{"compound": "bare (0001) surface of α-Al2O3", "system": "surface Al atom (bonded to 3 O, and to Si of the adsorbate; 0.5 Å above the adsorbate-free surface's top heavy atom) beside intact adsorbed SiH2, coverage 0.73 × 10¹⁴ cm⁻²", "method": "PBEsol ΔSCF on r2SCAN+rVV10 geometries", "remark": "its lab check passed, but had no case like this; at best metastable, as a reacted form is lower", "E_B(Al 2p3/2) − E_B(substrate Al 2p3/2) [eV]": -0.27}